Crystal & Theory & Remark & D(0 K) [eV] \\
\hline
reaction BCl(AsH₃)⁺(g) → BCl⁺(g) + AsH₃(g) & ωB97M-V//ωB97X-D3(BJ) & not checked against measurements & 2.56 \\
reaction Mo(C₂H₄)(CO)₅⁺(g) → Mo(C₂H₄)(CO)₄⁺(g) + CO(g) & ωB97M-V//ωB97X-D3(BJ) & not checked against measurements; far from the other functionals & 1.36 \\
the gas-phase dissociation GaI⁺ → Ga⁺ + I & ωB97M-V//ωB97X-D3(BJ) & not checked against measurements; the ion may have a lower form & 0.18 \\
formation of the Cl⁺ fragment ion from gaseous PbOCl₂⁺ by neutral loss of PbOCl & ωB97M-V//ωB97X-D3(BJ) & not checked against measurements & 4.71 \\
Mo(CO) + PF₃⁺ product channel in the gas-phase dissociation of Mo(CO)(PF₃)⁺ & ωB97M-V//ωB97X-D3(BJ) & not checked against measurements; a ground state's spin is unsure & 6.18 \\
removal of one neutral bromine atom from NClBr₂⁺ in vacuum to leave NClBr⁺ & ωB97M-V//ωB97X-D3(BJ) & not checked against measurements & 1.68 \\
gas-phase dissociation Mg(OAc)⁺ → Mg + OAc⁺ (rearranged) & ωB97M-V//ωB97X-D3(BJ) & not checked against measurements & 4.44 \\
gas-phase dissociation TiCpBr3⁻ → TiCpBr2 + Br⁻ & ωB97M-V//ωB97X-D3(BJ) & not checked against measurements & 2.04 \\
the gas-phase dissociation B(CH2Ph)Cl2⁻ → B(CH2Ph)Cl + Cl⁻ & ωB97M-V//ωB97X-D3(BJ) & not checked against measurements & 1.93 \\
gas-phase dissociation SnMe3(CH2tBu)⁺ → SnMe3⁺ + CH2tBu & ωB97M-V//ωB97X-D3(BJ) & not checked against measurements & 1.11 \\
Cl⁻ formation from gas-phase RuCl₂(CO)⁻ by neutral loss of RuCl(CO) & ωB97M-V//ωB97X-D3(BJ) & not checked against measurements; a ground state's spin is unsure & 2.97 \\
gas-phase dissociation SiMe3Et⁺ → SiMe2Et + CH3⁺ & ωB97M-V//ωB97X-D3(BJ) & not checked against measurements & 4.96 \\